Calculated properties

PBEsol predicts that a Mn-on-vanadium substitution (Mn_V) (12-fold site) in VLaOSe2 [C2/m, #12] (1 out of 6) has an energy of substitution of 0.84 eV.
MS-B86bl gives the (11-20) facet of SrIrZn2 intermetallic [R-3m, #166] (4.3-Å-thick slab) a N(E) within ~0.2 eV of EF of 0.432 states/eV per atom.